Simulation summary

| Formula | Symmetry | System | Theory | Remark | 0–0 transition energy for electron capture starting from charge state -1 [eV] | E_rel (e⁻ capture at q = -1) [eV] | Mean phonon energy E_ph for capture of an electron by the -1 charge state [meV] | S (Huang–Rhys, lower bound) for e⁻ capture at q = -1 | Classical barrier for electron capture by multiphonon emission at a center of charge -1 [eV] | Emission FWHM at 300 K for electron capture in charge state -1 [eV] |
|---|---|---|---|---|---|---|---|---|---|---|
| B-ditantalum pentoxide | C2/c, #15 | Sc atom occupying a Ta lattice site | r²SCAN with HSE06 band edges | a charge may not be stable | 3.60 | 1.35 | 53 | 25.6 | 0.94 | 0.71 |